Calculated properties

formula, system, functional, remark, ²H C_Q [MHz], EFG asymmetry parameter η
amorphous gallium zinc oxide with an atomic Ga:Zn ratio of 1:1, "H atom (neighbours Zn at 1.59 Å (which has 3 O), Ga at 1.87 Å (3 O); nearest O at 2.40 and 2.78 Å; H at 2.19 Å) at an O vacancy holding two H (charge 0; as two H on metals; the missing O was bonded to 2 Ga and 1 Zn; nearest metals Ga at 1.8 Å, Ga at 1.9 Å, Zn at 2.4 Å, Zn at 2.6 Å and Ga at 3.4 Å)", r²SCAN, "such values missed their lab check, which had only other elements; a learned potential made the glass; includes a lasting rearrangement of the glass", 0.070, 0.23